[LAK on r2SCAN geometries] amorphous 1:1:2 indium-gallium-zinc oxide, O atom (bonded to 2 In and 2 Zn; 2.60 Å from the defect) at interstitial H (charge -1; as a hydroxyl; nearest metals Zn at 2.4 Å, Zn at 2.4 Å, Zn at 2.5 Å, Zn at 2.8 Å and In at 2.9 Å) (remark: such values missed their lab check; a learned potential made the glass; it may ionize in a larger cell; metals trap two of the electrons, and in HSE06 such forms are almost never as stable as charge +1; includes a lasting rearrangement of the glass): quadrupole coupling C_Q of ¹⁷O = 2.52 MHz
[HSE06 on r2SCAN geometries] low-density a-InGaZnO4 model with ρ = 4.75 g·cm⁻³, O atom (bonded to 1 In and 2 Ga; 3.84 Å from the defect) at two interstitial H from a split H2 (charge 0; as one H on metal and a hydroxyl; the metals nearest to either H are Zn at 1.9 Å, In at 1.9 Å, Ga at 2.4 Å, In at 2.5 Å and Zn at 3.2 Å) (remark: such values missed their lab check; a learned potential made the glass): quadrupole coupling C_Q of ¹⁷O = 4.27 MHz
[LAK on r2SCAN geometries] amorphous InGaO_x (In/Ga = 3/1), O atom (bonded to 3 In; to 4 In without the defect; 1.98 Å from the defect) at an O vacancy (charge +2; the missing O was bonded to 3 In; nearest metals In at 2.2 Å, In at 2.3 Å, In at 2.4 Å, Ga at 3.6 Å and Ga at 3.8 Å) (remark: such values missed their lab check; a learned potential made the glass; includes a lasting rearrangement of the glass): quadrupole coupling C_Q of ¹⁷O = 5.97 MHz
[HSE06 on r2SCAN geometries] amorphous In-Zn oxide (In:Zn = 1:3), O atom (bonded to 1 In and 3 Zn; 2.02 Å from the defect) at interstitial H (charge +1; as a hydroxyl; nearest metals Zn at 2.2 Å, Zn at 2.3 Å, Zn at 2.5 Å, Zn at 2.7 Å and Zn at 2.7 Å) (remark: such values missed their lab check; a learned potential made the glass): quadrupole coupling C_Q of ¹⁷O = -2.28 MHz
[r2SCAN meta-GGA] a-Ga2O3, O atom (bonded to 3 Ga; 3.47 Å from the defect) at an O vacancy holding one H (charge +1; as H on metal; the missing O was bonded to 3 Ga; nearest metals Ga at 1.8 Å, Ga at 2.1 Å, Ga at 2.4 Å, Ga at 3.2 Å and Ga at 3.5 Å) (remark: such values missed their lab check; a learned potential made the glass): quadrupole coupling C_Q of ¹⁷O = 4.66 MHz, field-gradient asymmetry η = 0.42
[r2SCAN meta-GGA] amorphous InGaO_x (In/Ga = 2/1), O atom (neighbours Ga at 1.91 Å (which has 4 O), Ga at 1.98 Å (5 O), In at 2.27 Å (6 O), In at 2.40 Å (3 O); 2.51 Å from the defect) at an O vacancy with one H 2.6 Å away (charge -1; as H on metal; the missing O was bonded to 2 In and 1 Ga; the metals nearest to the vacant site are In at 1.4 Å, In at 1.9 Å, Ga at 2.2 Å, In at 3.4 Å and In at 3.4 Å) (remark: such values missed their lab check; a learned potential made the glass; metals trap two of the electrons, and in HSE06 such forms are almost never as stable as charge +1): quadrupole coupling C_Q of ¹⁷O = -4.43 MHz, field-gradient asymmetry η = 0.59
[r2SCAN meta-GGA] amorphous 1:2:1 indium-gallium-zinc oxide, O atom (bonded to 3 Ga; 3.77 Å from the defect) at an O vacancy with two H 2.2 and 4.7 Å away (charge +2; as one H on metal and a hydroxyl; the missing O was bonded to 2 In, 1 Ga and 1 Zn; the metals nearest to the vacant site are Zn at 2.0 Å, Ga at 2.1 Å, In at 2.5 Å, In at 2.9 Å and Ga at 3.2 Å) (remark: such values missed their lab check; a learned potential made the glass): quadrupole coupling C_Q of ¹⁷O = 5.02 MHz, field-gradient asymmetry η = 0.70
[HSE06 on r2SCAN geometries] amorphous GaZnO_x (Ga/Zn = 5/1), O atom (bonded to 3 Ga; 3.83 Å from the defect) at interstitial H (charge +1; as a hydroxyl; nearest metals Ga at 2.3 Å, Zn at 2.4 Å, Zn at 2.8 Å, Ga at 3.0 Å and Ga at 3.3 Å) (remark: such values missed their lab check; a learned potential made the glass): quadrupole coupling C_Q of ¹⁷O = 6.10 MHz
[HSE06 on r2SCAN geometries] amorphous InZnO_x (In/Zn = 2/1), O atom (bonded to 3 In at 2.04 to 2.06 Å), defect-free, melt-quenched sample 7 (remark: such values missed their lab check; a learned potential made the glass): quadrupole coupling C_Q of ¹⁷O = 5.20 MHz
[HSE06 on r2SCAN geometries] amorphous GaZnO_x (Ga/Zn = 1/2), O atom (bonded to 1 Ga and 2 Zn; 3.01 Å from the defect) at an O vacancy (charge 0; the missing O was bonded to 1 Ga and 2 Zn; nearest metals Ga at 1.5 Å, Zn at 1.5 Å, Zn at 2.1 Å, Ga at 3.2 Å and Zn at 3.4 Å) (remark: such values missed their lab check; a learned potential made the glass): quadrupole coupling C_Q of ¹⁷O = 3.92 MHz
[r2SCAN meta-GGA] amorphous InZnO_x (In/Zn = 1/2), O atom (bonded to 2 In and 2 Zn; 3.05 Å from the defect) at interstitial H (charge -1; as a hydroxyl; nearest metals Zn at 2.4 Å, Zn at 2.5 Å, In at 2.9 Å, Zn at 3.0 Å and In at 3.1 Å) (remark: such values missed their lab check; a learned potential made the glass; it may ionize in a larger cell; metals trap two of the electrons, and in HSE06 such forms are almost never as stable as charge +1; includes a lasting rearrangement of the glass): quadrupole coupling C_Q of ¹⁷O = -2.66 MHz, field-gradient asymmetry η = 0.59
[HSE06 on r2SCAN geometries] amorphous In-Ga-Zn oxide (In:Ga:Zn = 1:3:6), O atom (bonded to 1 Ga and 2 Zn; 3.12 Å from the defect) (the lower in coupling of 2 such) at interstitial H (charge -1; as H on metal; nearest metals Zn at 1.7 Å, Zn at 1.7 Å, Zn at 3.1 Å, Zn at 3.1 Å and Zn at 3.3 Å) (remark: such values missed their lab check; a learned potential made the glass; usually not the lowest form at this charge): quadrupole coupling C_Q of ¹⁷O = 3.89 MHz
[r2SCAN meta-GGA] amorphous 10:1:1 indium-gallium-zinc oxide, O atom (bonded to 4 In at 2.18 to 2.24 Å), defect-free, melt-quenched sample 7 (remark: such values missed their lab check; a learned potential made the glass): quadrupole coupling C_Q of ¹⁷O = -3.60 MHz, field-gradient asymmetry η = 0.56
[LAK on r2SCAN geometries] amorphous In-Ga-Zn oxide (In:Ga:Zn = 3:2:1), O atom (bonded to 3 In; 3.20 Å from the defect) at an O vacancy (charge 0; the missing O was bonded to 2 In and 2 Ga; nearest metals Ga at 1.7 Å, Ga at 1.8 Å, In at 2.0 Å, In at 2.4 Å and In at 3.5 Å) (remark: such values missed their lab check; a learned potential made the glass; includes a lasting rearrangement of the glass): quadrupole coupling C_Q of ¹⁷O = 5.65 MHz
[LAK on r2SCAN geometries] amorphous 1:1:4 indium-gallium-zinc oxide, O atom (bonded to 1 In, 1 Ga and 2 Zn; 3.72 Å from the defect) at interstitial H (charge +1; as a hydroxyl; nearest metals Zn at 2.4 Å, In at 2.5 Å, Zn at 2.5 Å, In at 2.6 Å and Zn at 2.7 Å) (remark: such values missed their lab check; a learned potential made the glass; includes a lasting rearrangement of the glass): quadrupole coupling C_Q of ¹⁷O = 3.42 MHz
[HSE06 on r2SCAN geometries] amorphous In-Zn oxide (In:Zn = 1:5), O atom (bonded to 1 In and 3 Zn; 2.87 Å from the defect) at an O vacancy with one H 2.2 Å away (charge -1; as H on metal; the missing O was bonded to 4 Zn; the metals nearest to the vacant site are Zn at 1.6 Å, Zn at 1.6 Å, Zn at 1.9 Å, Zn at 2.3 Å and Zn at 3.4 Å) (remark: such values missed their lab check; a learned potential made the glass; it may ionize in a larger cell; metals trap two of the electrons, and in HSE06 such forms are almost never as stable as charge +1): quadrupole coupling C_Q of ¹⁷O = 3.09 MHz